Simulation summary

the orthorhombic La3FeC3 (100) surface (Cmcm, No. 63) (8.6 Å thin film) was studied in HSE03 (remark: doubtful: it includes the strain energy of another functional's geometry), where its surface energy per unit area equals 1.26 J/m^2.

the tetragonal Sc4ZrCu5 (110) surface (P4/mmm, No. 123) (9.0 Å thin film) was studied in r²SCAN, where its surface energy per unit area equals 1.41 J/m^2.

Within r²SCAN, the tetragonal Fe4Pt5Ni (110) surface (P4/mmm, No. 123) (7.6 Å thin film) is found to have a surface energy per unit area of 2.30 J/m^2.

the cubic RuSn (110) surface (Pm-3m, No. 221) (4.5 Å thin film) was studied in PET-MAD-S 1.6+D3(BJ) (machine-learned potential), where its surface energy per unit area equals 1.63 J/m^2.